Computed values

Calculations on an unsupported (-111) nanosheet comprising 6 cationic layers of m-ZrO2 (P21/c) (bare film, 1 Zr replaced by Sn per 44 Å², dopants in the first cation layer) with LDA on r2SCAN+rVV10 geometries (remark: the same calculation in r2SCAN+rVV10 missed its lab check) yield a segregation energy from the film's middle (negative if favorable) of -0.351 eV per Sn.